[r2SCAN] In_Si at the CoSi(001)/Si(001) interface, at a coverage of 1.35 × 10¹⁴ atoms cm⁻² (remark: an idealized interface; this method failed its lab check): shift of the electron barrier (doped less clean) = 0.19 eV
[HSE06] Mg_Ga at the Pd(001)/GaN(0001) interface, at a coverage of 1.42 × 10¹⁴ atoms cm⁻² (remark: a coarse k-mesh; a lone dopant may differ; an idealized interface; the same calculation in r2SCAN failed its lab check on Si and Ge): shift of the electron barrier (doped less clean) = 0.17 eV
[r2SCAN] O as an interstitial at the interface of C49-TiSi2(010) on Si(001), 0.84×10¹⁴ per cm² (remark: another sort of site lies lower; an idealized interface; this method failed its lab check): shift of the electron barrier (doped less clean) = 0.06 eV
[HSE06] As_Si at the NiSi2(001)/Si(001) interface, at a coverage of 1.69 × 10¹⁴ atoms cm⁻² (remark: the Fermi level reaches a band edge; an idealized interface; the same calculation in r2SCAN failed its lab check): shift of the electron barrier (doped less clean) = -0.37 eV
[r2SCAN] In-for-Si substitution at the C49-TiSi2(010)//Si(001) interface, at a coverage of 0.84 × 10¹⁴ atoms cm⁻² (remark: a nearly equal site gives another shift; an idealized interface; this method failed its lab check): shift of the electron barrier (doped less clean) = 0.10 eV
[HSE06] P_Si at the C54-TiSi2(111)/Si(001) interface, at a coverage of 1.12 × 10¹⁴ atoms cm⁻² (remark: an idealized interface; the same calculation in r2SCAN failed its lab check): shift of the electron barrier (doped less clean) = -0.05 eV
[r2SCAN] S substituting for As at the Au(001)/GaAs(001) interface, at a coverage of 0.78 × 10¹⁴ atoms cm⁻² (remark: an idealized interface; this method failed its lab check on Si and Ge): shift of the electron barrier (doped less clean) = -0.15 eV
[HSE06] P in place of Si at the interface of IrSi(001) on Si(111), 1.3×10¹⁴ per cm² (remark: an idealized interface; the same calculation in r2SCAN failed its lab check): shift of the electron barrier (doped less clean) = -0.61 eV